Calculated properties

DFT (LDA) predicts that the SnPb₄S₅(100) surface (space group I4/m) (slab thickness = 18.6 Å) (remark: doubtful: it includes the strain energy of another functional's geometry) has an E_surf of 0.44 J m-2.